Computed values

With HSE12s, we obtain for the (10-10) surface plane of hexagonal Cu<sub>5</sub>Si (pentacopper silicide) (space group P-62m, #189) (7.6 Å thick film) (remark: doubtful: it includes the strain energy of another functional's geometry) a surface energy of 1.26 J/m².
Calculations on the (100) surface of YNiO3 (space group Pnma) (5.5 Å film) with HSE06 (remark: doubtful: it includes the strain energy of another functional's geometry) yield a surface energy of 1.13 J/m².
With PBEsol, we obtain for the (010) surface plane of orthorhombic CaRuGa<sub>2</sub> intermetallic (space group Pnma, #62) (10.2 Å thick film) a surface energy of 1.22 J/m².
Calculations on the (10-11) surface plane of rhombohedral Hf<sub>6</sub>Zn<sub>7</sub> intermetallic (space group R-3m, #166) (4.4 Å thick film) with vdW-DF2 (remark: doubtful: it includes the strain energy of another functional's geometry) yield a surface energy of 1.63 J/m².
Calculations on the (001) surface plane of michenerite (BiPdTe) (10.0 Å thick film) with vdW-DF3-opt1 (remark: doubtful: it includes the strain energy of another functional's geometry) yield a surface energy of 0.62 J/m².
With r²SCAN, we obtain for the (110) surface plane of cubic MgLaAgIn intermetallic (space group F-43m, #216) (5.1 Å thick film) a surface energy of 0.83 J/m².
With r2SCAN+D3(BJ), we obtain for the (010) surface plane of orthorhombic CuSbS (space group Pnma, #62) (5.9 Å thick film) a surface energy of 0.58 J/m².
Calculations on the (101) surface plane of tetragonal Ti<sub>3</sub>RuZn<sub>2</sub> intermetallic (space group P4/mmm, #123) (8.8 Å thick film) with HSE06 (remark: doubtful: it includes the strain energy of another functional's geometry) yield a surface energy of 2.29 J/m².
Calculations on the (100) surface plane of orthorhombic LaMgNO (space group Pca2<sub>1</sub>, #29) (14.2 Å thick film) with PBEsol yield a surface energy of 0.82 J/m².
Calculations on the (110) surface of Ba2HgAsBi (space group Cmc21) (9.2 Å film) with PBEsol yield a surface energy of 0.62 J/m².
With PBEsol, we obtain for the (11-20) surface plane of trigonal lithium barium aluminum fluoride LiBaAlF<sub>6</sub> (space group P312, #149) (10.3 Å thick film) a surface energy of 0.56 J/m².
With r2SCAN+rVV10, we obtain for the (110) surface plane of monoclinic Sr<sub>4</sub>Mg<sub>3</sub>Zn<sub>2</sub> intermetallic (space group C2/m, #12) (8.5 Å thick film) a surface energy of 0.75 J/m².